non-crystalline InGaZnO4 formed by cooling at 270 kelvin per picosecond, O atom (bonded to 1 In, 1 Ga and 1 Zn; 2.58 Å from the defect) at interstitial H (charge -1; as a hydroxyl; nearest metals Ga at 2.2 Å, Ga at 2.3 Å, Ga at 2.6 Å, Zn at 2.7 Å and Ga at 2.8 Å) | HSE06 on r²SCAN geometries (remark: such values missed their lab check; a learned potential made the glass; metals trap two of the electrons, and in HSE06 such forms are almost never as stable as charge +1; includes a lasting rearrangement of the glass) | ¹⁷O NMR quadrupolar coupling parameter C_Q 4.43 MHz